formula  symmetry  case  functional  remark  result
HfSiO4  I41/amd  Al on Si's site next to interstitial H, charge -1, spin 1/2, about C1 symmetry, nucleus: O with 1 Si at 1.64 Å and 2 Hf at 2.15 to 2.19 Å, 2.1 Å from the atom with the most spin  r2SCAN on HSE06 geometries  this charge is never the stable one; in a test radical the isotropic part was over 25% off the all-electron value  a<sub>iso</sub>(¹⁷O) -38.2 MHz; ¹⁷O dipolar hyperfine coupling T (A∥ = a<sub>iso</sub> + 2T) -9.24 MHz
the reaction CHNH2* → CHNH* + H* on Al/Cu-terminated θ-CuAl2(101)  -  -  r2SCAN+rVV10//rev-vdW-DF2  the same calculation in rev-vdW-DF2 missed its lab check  activation energy from the adsorbed reactant 1.06 eV
a regular Si atom (as a self-trapping site) near the interface of SiO2 on Si(110)  -  4.4 Å into the amorphous SiO2 from interface 1, at a site bonded to 4 O  TASK  one site in one model; shallow levels aren't counted  defect charge stable across the Si bandgap 0.00 e
Si  -  Co in an interstitial position, charge 0, spin 1/2, about D3d symmetry, nucleus: Si with 1 Co at 2.33 Å and 4 Si at 2.33 to 2.43 Å, 2.33 Å from the atom with the most spin, mean of 6 alike  DD-PBE0 on HSE06 geometries  not HSE06's ground state  local spin population from Voronoi analysis -0.014 electrons